Calculated properties

Crystal; Symmetry; Functional; Average distance from the Os site to its 12 nearest neighbors [Å]
Os3Pd4; C2/m; DFT (r2SCAN); 2.715